Simulation summary

r2SCAN ΔSCF on r2SCAN+rVV10 geometries run on pristine surface of amorphous InGaZnO4, C atom (bonded to 2 H, C and In; one of 2 alike) of intact adsorbed InEt3, adsorbed at an areal density of 0.86/nm² (remark: its lab check passed, but had no case like this; one small patch, and a learned potential made the glass; at best metastable, as a reacted form is lower) finished: C 1s binding energy (referenced to the vacuum level of the adsorbate-free surface, calibrated to one measured line) = 289.16 eV
r2SCAN+rVV10 run on amorphous SiO2 with a methylated surface, used as a model of SiOCH, having 2.8 Si-CH3 and 1.4 OH per square nanometer, reaction O-H* + MoOF4 → O-MoF4(OH)*, cell footprint 1.45 nm² (remark: an unconfirmed saddle; one patch of a glass that a learned potential made; the slab may have a lower form) finished: Bader atomic charge of the H atom taking part in the reaction, at the transition state = 0.65 e, Bader atomic charge of the Mo atom taking part in the reaction, at the transition state = 3.07 e